Calculated properties

| Crystal | Case | Functional | Remark | Result |
|---|---|---|---|---|
| bare Ir(111) | P atom (bonded to 3 H, and to Ir of the surface) of intact adsorbed PH3, coverage 0.98 per nm² | RPBE ΔSCF on r2SCAN+rVV10 geometries | not checked against measurements; at best metastable, as a reacted form is lower | shift in P 2p3/2 core ionisation energy (binding energy plus adsorbate-free surface work function) relative to phosphorus attached to 3 H in PH$_3$ gas -0.85 eV |
| clean NiAl(110) | P atom (bonded to 3 H, and to Ni of the surface) of intact adsorbed PH3, coverage 1.08 per nm² | PBEsol ΔSCF on r2SCAN+rVV10 geometries | not checked against measurements | shift in P 2p3/2 core ionisation energy (binding energy plus adsorbate-free surface work function) relative to phosphorus attached to 3 H in PH$_3$ gas -1.37 eV |
| O(2×2)/Ru(0001) surface with hcp-site O at 1/4 ML coverage | P atom (in PH2; bonded to 2 H, and to 3 Ru of the surface) of reacted PH3 (split into PH2 (on Ru) and H (on Ru)), coverage 0.99 per nm² | r2SCAN ΔSCF on r2SCAN+rVV10 geometries | not checked against measurements; other products may be lower | shift in P 2p3/2 core ionisation energy (binding energy plus adsorbate-free surface work function) relative to phosphorus attached to 3 H in PH$_3$ gas -2.33 eV; initial-state contribution to ΔCEBE(P 2p3/2) w.r.t. P bonded to 3 H in an isolated PH$_3$ molecule, with the work function φ of the adsorbate-free slab added 1.60 eV; relaxation contribution to the P 2p3/2 chemical shift relative to P bonded to 3 H in the free PH$_3$ molecule, after addition of the adsorbate-free substrate's work function -3.93 eV |
| dehydrated a-SiO$_2$ surface carrying free OH groups (1.4 per nm²) alongside strained, exposed Si atoms | P atom (bonded to 3 H, and to Si of the surface) of intact adsorbed PH3, coverage 0.69 per nm² | r2SCAN ΔSCF on r2SCAN+rVV10 geometries | not checked against measurements; one small patch, and a learned potential made the glass; the surface is metastable, as it has a lower form | P 2p3/2 binding energy shift relative to P bonded to 3 H in gas-phase PH$_3$ 1.52 eV; P 2p3/2 CLS in the initial-state approximation, relative to P bonded to 3 H in an isolated PH$_3$ molecule 2.71 eV; electronic relaxation part of the phosphorus 2p3/2 XPS shift, referenced to P attached to 3 H in PH$_3$ vapour -1.19 eV |
| clean RuAl(110) | P atom (in HP; bonded to H, and to 2 Ru of the surface) of reacted PH3 (split into HP (on Ru) and 2 × H (on Ru)), coverage 1.00 per nm² | PBEsol ΔSCF on r2SCAN+rVV10 geometries | not checked against measurements; other products may be lower | shift in P 2p3/2 core ionisation energy (binding energy plus adsorbate-free surface work function) relative to phosphorus attached to 3 H in PH$_3$ gas -3.07 eV |